{"compound": "amorphous In-Ga-Zn oxide (In:Ga:Zn = 1:4:1)", "system": "In atom (neighbours O at 2.04, 2.06, 2.17, 2.22 and 2.57 Å; nearest metal Ga at 3.23 Å; 4.25 Å from the defect) at an O vacancy holding one H (charge 0; as H on metal; the missing O was bonded to 1 In, 1 Ga and 1 Zn; nearest metals In at 1.9 Å, Ga at 1.9 Å, Zn at 2.3 Å, Ga at 3.5 Å and Ga at 3.7 Å)", "method": "HSE06 on r2SCAN geometries", "remark": "not checked against measurements; a learned potential made the glass; it may ionize in a larger cell; this method's Ga and In couplings were 30 to 70% too small in two measured radicals; the isotropic part lacks core polarization; this form is never the stable one in HSE06", "isotropic ¹¹⁵In hyperfine coupling [MHz]": 849, "principal ¹¹⁵In hyperfine value (smallest in size) [MHz]": 843, "principal ¹¹⁵In hyperfine value (middle in size) [MHz]": 846, "principal ¹¹⁵In hyperfine value (largest in size) [MHz]": 858}
{"compound": "an N dangling bond (backed by three Ga) with Se in place of the N near the interface of Al2SiO5 on GaN(0001)", "system": "1.2 Å into the GaN from interface 2, the N face, (000-1), of GaN against Al2SiO5", "method": "TASK", "remark": "one site in one model; shallow levels aren't counted; includes a wider rearrangement of the stack; the carrier is trapped on other atoms nearby", "stable charge with the Fermi level at the VBM of GaN [e]": 1, "stable charge with the Fermi level at the CBM of GaN [e]": 0.00}